Calculated properties

According to HSE06, Si on Hf's site near the interface of HfO2 on Si(001) (3.6 Å into the amorphous HfO2 from interface 1, the upper (001) face of Si against HfO2, at a site bonded to 8 O) (remark: one site in one model) has a total spin magnetization in charge state 0 of 0.00 μ_B, a length of the shortest bond formed by the Si atom, with O, charge state 0 of 1.582 Å and a Q(Si) from IAO analysis, charge state 0 of 1.69 e.
According to r²SCAN+rVV10//rev-vdW-DF2, the reaction Rh(CH2CHCH2)* + O* → Rh* + CH2CH(CH2)O* on Rh(100) (remark: this method puts whole depositions too far uphill) has an energy of reaction with all species adsorbed separately of 0.60 eV.
At the rev-vdW-DF2 level, the reaction MoCp2* → Mo(cyclo[CCHCHCHCH])(Cp)* + H* on Si-terminated hexagonal MoSi2(10-11) (remark: this method puts whole depositions too far uphill; the surface itself rearranges) shows an energy of reaction with all species adsorbed separately of -0.19 eV.
According to optB88-vdW on rev-vdW-DF2 geometries, an ordered monolayer of the alkyne C10H18 (Si-H* + R-C≡CH → Si-CH=CHR*, R = octyl) on Si(110) with every atop Si site capped by one H atom (remark: this kind of calculation missed its lab check) has a grafting density σ with the lower energy per molecule (tested at 3.19 and 4.79) of 3.19 molecules/nm².
At the HSE06 level, a defect pair of a substitutional Na impurity at the Ca site and a F interstitial (Na_Ca–F_i) in fluorite CaF2 (lowest-energy structure taken separately for each charge) (remark: the supercell may bias an open shell's anisotropy; not checked against measurements) shows a min. slope of formation energy vs. (001) biaxial tensile strain across orientational variants of the defect, q = +1, EF = VBM of -158 meV/%, a maximum dE_f/dε over defect orientations for biaxial tensile strain in the (001) plane, q = +1, EF at the VBM of -103 meV/%, a lowest slope of formation energy vs. tensile strain among defect orientations, uniaxial stress along [110], charge +1, Fermi level at the valence band maximum of -44 meV/% and a max. dE_f/dε over orientations (uniaxial stress ∥ [110], tensile ε > 0, q = +1, EF = E_VBM) of -19 meV/%.
At the r²SCAN with semicore states level, an O atom (bonded to 3 Ga at 1.86 to 1.94 Å) in amorphous In-Ga oxide (In:Ga = 1:2) (defect-free, quenched sample 6) (remark: such values missed their lab check; a learned potential made the glass) shows an electric quadrupole coupling constant C_Q of the O-17 nucleus of 5.95 MHz.
At the PBE0-D3(BJ) on r²SCAN+rVV10 geometries level, the reaction Hf-O + HBr → Hf-Br + H-O of one molecule with one Hf-O bond in amorphous Hf2Si2O5N2 (at one 2.09 Å bond picked as typical, with the attacked Hf bonded to 5 O and 2 N, and the leaving O to 3 Hf at angles of 99° and 132° to the bond) (remark: a learned potential made the glass; the molecule splits at another bond first; the attacked bond doesn't fully break) shows a calculated Eg(Γ) of the product cell of 5.19 eV.
According to PBEsol on HSE06 geometries, a substitutional Re impurity at the Hf site (Re_Hf) in monoclinic HfO2 (charge +2, spin 1/2, about C1 symmetry, nucleus: Hf with 7 O at 2.02 to 2.26 Å, 3.33 Å from the atom with the most spin) (remark: hardly checked against measurements for such a metal; the isotropic part lacks core polarization) has a Hf-177 isotropic HFCC of 10.4 MHz and an axial part (A∥ − A_iso)/2 of the ¹⁷⁷Hf hyperfine tensor of 0.79 MHz.
At the r²SCAN level, diffusion of nitrogen along the Σ3 (112)[1-10] symmetrical tilt grain boundary in body-centered cubic tungsten (remark: this method missed its lab check) shows a ΔE_seg (reference: most stable solute site in bulk W, negative = segregation favored) of -1.84 eV.
At the HSE06 on r²SCAN geometries level, BP (F-43m) with S on 1.56% of the P sites (6.7×10²⁰ cm⁻³) (periodic array of neutral dopants, at the undoped r2SCAN lattice, no spin-orbit coupling) (remark: not checked against measurements) shows a ratio of doped to pristine band group velocity at the Fermi level, with supercell folding corrected for of 0.98, a band-unfolding weight on the Fermi surface of 93 %, a proportion of the band's wavefunction weight on S sites at E = EF of 3.2 % and a site-projected band weight at the Fermi surface (replaced atom, before doping) of 1.0 %.
According to HSE06 on r²SCAN+rVV10 geometries, w-ZnS:Cd with Cd at 33.3% of cation sites (stress-free, Zn32Cd16S48 SQS supercell, one configuration) (remark: this method missed its lab check) has a calculated band gap (counting any defect levels) of 2.91 eV.
According to rev-vdW-DF2, an ordered monolayer of the alcohol C12H26O (R-OH → RO* + ½ H2, R = dodecyl) on pristine Cu(100) (coverage 3.94 molecules nm⁻², 1 per surface cell) (remark: this kind of calculation missed its lab check; such changes were mostly too negative) has a ΔWF upon coating of -0.67 eV.